| crystal | system | functional | remark | result |
|---|---|---|---|---|
| interstitial O2 in a-InGaZnO with In:Ga:Zn = 2:1:1 | in the configuration beside a void that for defect charge 0 is triplet-state O2, one oxygen atom having a 2.43 Å bond to zinc and the other no bond to a metal | r²SCAN | a learned potential made the glass; not checked against measurements, and a related check on crystals missed; one site in one model; in a larger cell the conduction band may take its electrons | effective electron correlation energy (U) -0.86 eV |
| gas-phase reaction SiHCl3 + NH3 → SiHCl2(NH2) + HCl | - | transition-state theory on PBE0-D3(BJ) | not checked against measurements; the barrier from the reactants' complex may be much higher | log10 of the pseudo-first-order rate constant in s⁻¹ at 100 Pa of co-reactant and 200 °C -2.4; log10 of the pseudo-first-order rate constant in s⁻¹ at 100 Pa of co-reactant and 300 °C -1.5; log10 of the pseudo-first-order rate constant in s⁻¹ at 100 Pa of co-reactant and 400 °C -0.9 |
| CH3C* → CH3* + C* on Al-terminated Al3Ta(110) | - | harmonic transition-state theory on RPBE//rev-vdW-DF2 | - | log10 of the forward rate constant in s⁻¹ at 200 °C -7.7; log10 of the forward rate constant in s⁻¹ at 300 °C -4.1; log10 of the forward rate constant in s⁻¹ at 400 °C -1.5 |
| vacancy-compensated Zn-doped zinc-blende Al0.75Sc0.25N (18.8% of cation sites substituted, 6.25% of N sites vacant) | 0 GPa, Al27Sc12Zn9N45 quasirandom supercell, single configuration | r²SCAN+rVV10 | - | mean Al charge state from Bader partitioning, positive for electron loss 2.48 e; mean Sc charge state from Bader partitioning, positive for electron loss 1.85 e; mean Zn charge state from Bader partitioning, positive for electron loss 0.97 e; mean N charge state from Bader partitioning, positive for electron loss -2.17 e |
| the reactant complex of the gas-phase oxidative addition RhCp(CO) + HCl → RhHCpCl(CO) | singlet | ωB97X-D3(BJ) | - | Cl-H internuclear distance for the bond broken in going from reactants to products 1.29 Å; Mayer bond order (MBO) of the Cl–H bond cleaved during the reaction 0.94; distance between the Rh and Cl atoms that become bonded in the reaction 2.41 Å; Mayer bond order (MBO) of the Rh–Cl bond created during the reaction 0.42; distance between the Rh and H atoms that become bonded in the reaction 2.99 Å; Mayer bond order (MBO) of the Rh–H bond created during the reaction 0.00 |
| anatase TiO2 with 1 In for Ti and 1 interstitial Li in 8 formula units | lowest arrangement found, stress-free | GGA-PBEsol | the same calculation in r2SCAN+rVV10 missed its lab check; these methods wrongly put other TiO2 phases below rutile | total energy referenced to the rutile polymorph -40.0 meV per formula unit |
| regular Ga-O bonding site near the all-amorphous interface of HfO2 on InGa3Zn2O8 | 1.6 Å into the amorphous InGa3Zn2O8 from interface 2, total charge 0, reaction: among the atoms of Ga-O + H2, a step that breaks Ga-O, In-O, In-O, Hf-O, Hf-H and H-H and forms In-H, O-Hf and O-H | HISS | one path at one site in one model; the reactants have a lower arrangement; the products have a lower arrangement; not checked against measurements | reaction energy, ΔE 0.79 eV |
| amorphous InGaZnO4 of low density (4.75 g/cm³) | In atom (bonded to 5 O; 3.33 Å from the defect) at interstitial H (charge +1; as a hydroxyl; nearest metals Zn at 2.4 Å, Ga at 2.5 Å, Ga at 2.6 Å, In at 2.8 Å and In at 3.0 Å) | LAK on r²SCAN geometries | such values missed their lab check, which had only other elements; a learned potential made the glass; includes a lasting rearrangement of the glass | ¹¹⁵In quadrupolar coupling constant C_Q -161 MHz |